{"compound": "HfNb2C2", "space_group": "Immm", "method": "r²SCAN", "bulk modulus K [GPa]": 214}
{"compound": "tetragonal Nb3P", "space_group": "I-4", "method": "r²SCAN", "bulk modulus K [GPa]": 205}
{"compound": "triclinic Na2H4Te2O7", "space_group": "P-1", "method": "r2SCAN+rVV10", "bulk modulus K [GPa]": 25}
{"compound": "tetragonal GaNi2LaGe", "space_group": "P4/nmm", "system": "no spin", "method": "r²SCAN", "bulk modulus K [GPa]": 116}